{"formula": "surface reaction Ta(CH3)4Cl_ads → Ta(CH3)3Cl_ads + CH3_ads on Al3Ta(110), Al termination", "xc": "rev-vdW-DF2", "remark": "the barrier may be too low, as DFT didn't follow the whole path", "stretched Ta-C bond length in the TS geometry (bond breaking) [Å]": 3.08, "absolute value of the transition-state imaginary frequency, frozen slab [1/cm]": 74, "Q_ads^TS (Bader, net) [e]": -1.98, "ZPE(TS) − ZPE(reactant state) [eV]": -0.02}